| compound | case | method | remark | mean hop length along the easiest endless path [Å] |
|---|---|---|---|---|
| additional B atom in a-Ti₄₂Si₈N₅₀ | mean value for the set of cells | r²SCAN on a learned potential's geometries | an unconverged hop may be higher; a learned potential made the glass | 1.1 |